First-principles data

Calculations on a (100) slab of tetragonal hafnium(IV) oxide in P4$_{2}$/nmc (film 7.1 angstroms in thickness) with HSE03 yield a calculated smallest direct gap of 5.152 eV. In experiments on bulk HfO2 (phase not stated), the smallest direct gap is 5.9 eV. Calculations on the (001) surface of NaLuO2 in I41/amd (10.1 Å film) with HSE06@PBE yield a calculated smallest direct gap of 4.492 eV.